{"formula": "monoclinic CaLu₂Te₄ (calcium lutetium telluride)", "sg": "P2/m, monoclinic", "xc": "G0W0 from r²SCAN (with r²SCAN's spin-orbit coupling added)", "theoretical lowest direct energy gap at the G0W0 level including spin–orbit interaction [eV]": 1.47, "theoretical direct QP gap minus fundamental QP gap (G_0W_0, SOC included) [eV]": 0.00}
{"formula": "triclinic Fe-Co-Ga compound Fe₇Co₄Ga", "sg": "P-1, triclinic", "xc": "r²SCAN", "modulus of rigidity [GPa]": 98, "modulus of elasticity [GPa]": 249}
{"formula": "monoclinic C₆F₈", "sg": "P2₁/c, monoclinic", "case": "(010) facet", "xc": "r²SCAN+D4", "γ_surf [J m-2]": 0.10}
{"formula": "tetragonal SrIr₂GaSi (strontium iridium gallium silicide)", "sg": "I4mm, tetragonal", "xc": "r²SCAN", "D_calc [g/cm^3]": 10.23, "E_compound − E_competing phases [meV atom⁻¹]": 5, "cohesive energy [eV atom⁻¹]": 5.54, "density of states at the Fermi level [per eV per atom]": 0.38}